DFT results

r2SCAN+rVV10 gives a 4-layer stack of H-MoTe2 in AbA BcB AbA BaB stacking (stacking listed bottom to top, anions in uppercase) (remark: not checked against measurements) an E_v(Γ) vs. top-surface vacuum level of -4.974 eV, a layer 1 character of the valence-band maximum (bottom layer = 1) of 11 %, a layer 2 character of the valence-band maximum (bottom layer = 1) of 46 %, a layer 3 character of the valence-band maximum (bottom layer = 1) of 35 %, a layer 4 character of the valence-band maximum (bottom layer = 1) of 7 % and an E_CBM(0.60 Γ→K) − E_vac (top side) of -3.963 eV. optB86b-vdW gives the MoS2/MoS2/WS2 trilayer (bottom to top) with AbA CaC AbA stacking (stacking listed bottom to top, anions in uppercase, layers strained to a common in-plane lattice constant) (remark: not checked against measurements) a valence-band maximum (VBM) vs. vacuum above the slab of -5.529 eV and a conduction band edge E_c relative to the vacuum level on the upper side of -4.415 eV.